At the collision-limit rate theory on PW6B95-D3(BJ)//ωB97X-D3(BJ) level, the gas-phase ligand exchange TiHF3 + AlH3 → TiH2F2 + AlH2F (remark: not checked against measurements; no saddle was found, and the real rate may be far lower; one step's saddle wasn't found in DFT) shows a log10 of an upper bound on the rate constant in cm³ molecule⁻¹ s⁻¹ (100 °C, high-pressure limit) of -12.6, a log10 of an upper bound on the rate constant in cm³ molecule⁻¹ s⁻¹ (200 °C, high-pressure limit) of -11.7, a log10 of an upper bound on the rate constant in cm³ molecule⁻¹ s⁻¹ (300 °C, high-pressure limit) of -11.1 and a log10 of an upper bound on the rate constant in cm³ molecule⁻¹ s⁻¹ (400 °C, high-pressure limit) of -10.6.
At the PBE0-D3(BJ)/SMD//B3LYP-D4 level, HO2⁻-driven aqueous oxidation of Si-H in the SiH2(NH2)-H model cluster of hydrogen-rich nitride or polysilazane (3 further explicit waters, etchant at 1 mol/L, multistep oxidation) (remark: this method missed its lab check) shows a Gibbs energy of the reactant complex relative to the separated reactants (25 °C) of 8.7 kJ/mol, a Gibbs energy of the first intermediate relative to the separated reactants (adduct, 25 °C) of 15.1 kJ/mol, a Gibbs energy of the second transition state relative to the separated reactants (H transfer, 25 °C) of 16.0 kJ/mol, a Gibbs energy of the second intermediate relative to the separated reactants (adduct, 25 °C) of -21.5 kJ/mol, a Gibbs energy of the third transition state relative to the separated reactants (Si-O forms, 25 °C) of 30.5 kJ/mol and a Gibbs energy of the third intermediate relative to the separated reactants (adduct, 25 °C) of -5.1 kJ/mol.